Crystal & System & Functional & Remark & Shortest interfacial Zn–Co bond, adsorbate Zn to surface Co [angstrom] & Shortest interfacial O–Co bond, adsorbate O to surface Co [angstrom] & Maximum C–C bond distance in the adsorbate [angstrom] & Longest Zn–O bond in the adsorbed species [angstrom] & C–O bond length in the adsorbate [angstrom] \\
\hline
Zn(acac) adsorbed on Co(0001) & acac: acetylacetonate & rev-vdW-DF2 & some starts fell apart, so it may be short-lived & 2.48 & 2.11 & 1.51 & 2.17 & 1.29 \\